compound; symmetry; case; method; mean nearest-neighbour (NN) spacing [Å]; film thickness (nucleus to nucleus) [Å]; shortest nearest-neighbor distance [Å]
WMo2(010) slab; C2/m, #12; 4.4 Å thin film; PBEsol; 2.550; 2.038; 2.549